DFT results

crystal, space group, case, functional, result
AuZr4GeC2, "P-6m2, hexagonal", Mössbauer hyperfine parameters of 197Au, r2SCAN, gold quadrupole splitting Δ -3.15 mm/s; gold electric field gradient (Vzz) -29.7 ×10²¹ V/m²; EFG asymmetry parameter η at the Au site 0.00
Y2IrPtAl4 intermetallic, "Amm2, orthorhombic", Mössbauer hyperfine parameters of 193Ir, r2SCAN, iridium quadrupole splitting Δ -0.72 mm/s; iridium electric field gradient (Vzz) -4.49 ×10²¹ V/m²; EFG asymmetry parameter η at the Ir site 0.52
CsAuTiSe3, C2/m, 197Au Mössbauer spectrum, r2SCAN+rVV10, gold quadrupole splitting Δ -5.32 mm/s; gold electric field gradient (Vzz) -49.4 ×10²¹ V/m²; EFG asymmetry parameter η at the Au site 0.29
Ba6NiPd2Au intermetallic, "R3, rhombohedral", Mössbauer hyperfine parameters of 197Au, r2SCAN, gold quadrupole splitting Δ -0.59 mm/s; gold electric field gradient (Vzz) -5.52 ×10²¹ V/m²; EFG asymmetry parameter η at the Au site 0.00
Au2AgAl, P4/mmm, 197Au Mössbauer spectrum, r2SCAN, gold quadrupole splitting Δ 0.03 mm/s
SrRhIr intermetallic, "Imma, orthorhombic", Mössbauer hyperfine parameters of 193Ir, r2SCAN, iridium quadrupole splitting Δ -1.93 mm/s; iridium electric field gradient (Vzz) -12.4 ×10²¹ V/m²; EFG asymmetry parameter η at the Ir site 0.20
barium gold phosphide Ba8AuP5, "I-4, tetragonal", Mössbauer hyperfine parameters of 197Au, r2SCAN+rVV10, gold quadrupole splitting Δ 0.03 mm/s; gold electric field gradient (Vzz) 0.33 ×10²¹ V/m²; EFG asymmetry parameter η at the Au site 0.00
Sr5Au2Sn intermetallic, "I4/mcm, tetragonal", Mössbauer hyperfine parameters of 197Au, r2SCAN, gold quadrupole splitting Δ -1.24 mm/s; gold electric field gradient (Vzz) -11.1 ×10²¹ V/m²; EFG asymmetry parameter η at the Au site 0.60
Ca2MgIr2Al intermetallic, "Ibam, orthorhombic", Mössbauer hyperfine parameters of 193Ir, r2SCAN, iridium quadrupole splitting Δ 0.46 mm/s; iridium electric field gradient (Vzz) 2.78 ×10²¹ V/m²; EFG asymmetry parameter η at the Ir site 0.65
Sc4Pd2CuAu intermetallic, "R-3m, rhombohedral", Mössbauer hyperfine parameters of 197Au, r2SCAN, gold quadrupole splitting Δ -0.17 mm/s; gold electric field gradient (Vzz) -1.58 ×10²¹ V/m²; EFG asymmetry parameter η at the Au site 0.00
terbium iridium silicide TbIrSi3, "I4mm, tetragonal", Mössbauer hyperfine parameters of 193Ir, r2SCAN, iridium quadrupole splitting Δ -1.51 mm/s; iridium electric field gradient (Vzz) -9.76 ×10²¹ V/m²; EFG asymmetry parameter η at the Ir site 0.00
barium gold mercury hydride Ba2Au2HgH6, "C2/m, monoclinic", Mössbauer hyperfine parameters of 197Au, r2SCAN, gold quadrupole splitting Δ 8.22 mm/s; gold electric field gradient (Vzz) 71.2 ×10²¹ V/m²; EFG asymmetry parameter η at the Au site 0.74